DFT results

Q: What does HSE06 ΔSCF on r2SCAN+rVV10 geometries give for a surface Al atom (bonded to 3 N; 1.8 Å below the adsorbate-free surface's top heavy atom) beside intact adsorbed EtSH on (0001) surface of AlN with three fluorine atoms for every four outermost aluminum atoms (adsorbed at a surface density of 1.00 × 10¹⁴ per cm²) (remark: its lab check passed, but had no case like this; the slab has an unscreened polarization field; the slab's own field lowers the top's lines by roughly 0.55 eV against the substrate's; its calibration, in a metal, may not carry over; a bond of the surface opens)?
A: The Al 2p3/2 BE (vs. E_vac of the adsorbate-free surface, one-point calibration to experiment) is 80.84 eV.